Calculated properties

Crystal; Space group; Method; Result; lab value
Al4GaAs2N3; C2, monoclinic; r²SCAN; "crystal density 4.242 g/cc; mean nearest-neighbour distance 2.024 angstrom; lattice parameter a 10.73 angstrom; b-axis length 4.872 angstrom; lattice parameter c 7.699 angstrom; angle β between the conventional lattice vectors a and c 134.0 degrees"; -
K3SH; Pm-3m; GGA-PBEsol; "crystal density 2.001 g/cc; mean nearest-neighbour distance 2.706 angstrom; lattice parameter a 4.997 angstrom; avg. NN distance at the K site (2 neighbors) 2.499 angstrom"; -
MnFr2I5Cl; I4mm, tetragonal; r²SCAN; "crystal density 5.104 g/cc; mean nearest-neighbour distance 2.928 angstrom; lattice parameter a 8.063 angstrom; lattice parameter c 11.72 angstrom; average Cl nearest-neighbor distance 2.287 angstrom; average I nearest-neighbor distance 2.739 angstrom"; -
MgBa2Te2F2; P-4m2, tetragonal; HSE; "crystal density 4.956 g/cc; mean nearest-neighbour distance 2.730 angstrom; lattice parameter a 4.447 angstrom; lattice parameter c 10.03 angstrom; avg. NN distance at the Mg site (4 neighbors) 2.818 angstrom"; -
SiO2; I4/m, tetragonal; HSE; "crystal density 3.556 g/cc; mean nearest-neighbour distance 1.761 angstrom; lattice parameter a 9.183 angstrom; lattice parameter c 2.662 angstrom; avg. NN distance at the Si site (6 neighbors) 1.777 angstrom"; SiO2 (α): density = 2.6 g/cm³
RbKSe; F-43m, cubic; HSE; "crystal density 2.745 g/cc; mean nearest-neighbour distance 3.420 angstrom; lattice parameter a 7.897 angstrom; avg. NN distance at the K site (4 neighbors) 3.420 angstrom"; -
ordered Mg0.25Cd0.25Zn0.5Te; I-42m, tetragonal; r²SCAN; "crystal density 5.134 g/cc; mean nearest-neighbour distance 2.702 angstrom; lattice parameter a 6.281 angstrom; lattice parameter c 12.75 angstrom; avg. NN distance at the Te site (4 neighbors) 2.735 angstrom"; -
ScGe2NbO6; Amm2; r²SCAN; "crystal density 4.627 g/cc; mean nearest-neighbour distance 1.909 angstrom; lattice parameter a 7.883 angstrom; b-axis length 5.876 angstrom; lattice parameter c 5.874 angstrom; avg. NN distance at the Ge site (3 neighbors) 2.009 angstrom"; -